First-principles data

r²SCAN + defect scattering theory run on cubic Mo in Im-3m, B_Mo finished: residual resistivity in the dilute limit = 6.65 μΩ cm per at.%
binary-encounter-Bethe (BEB) theory on Hartree-Fock orbitals with an ωB97M-V threshold run on gaseous Mg(OMe), name: methoxomagnesium (remark: not checked against measurements) finished: peak total electron-impact ionization cross section = 7.70 Å², electron energy at the peak of the ionization cross section = 64 eV
PBE0-D3(BJ) run on the gas-phase reaction AlH2(nPr) → AlH3 + propene finished: magnitude of the transition state's imaginary frequency = 687 cm-1, C-H distance in the transition state (breaking bond) = 1.751 Å, Al-C distance in the transition state (breaking bond) = 2.123 Å, Al-H distance in the transition state (forming bond) = 1.660 Å
LAK on r²SCAN geometries run on amorphous In-Zn oxide (In:Zn = 1:3), O atom (bonded to 4 Zn; 3.74 Å from the defect) at interstitial H (charge +1; as a hydroxyl; nearest metals Zn at 2.3 Å, Zn at 2.3 Å, Zn at 2.5 Å, Zn at 2.5 Å and In at 2.6 Å) (remark: such values missed their lab check; a learned potential made the glass) finished: quadrupole coupling C_Q of ¹⁷O = 1.79 MHz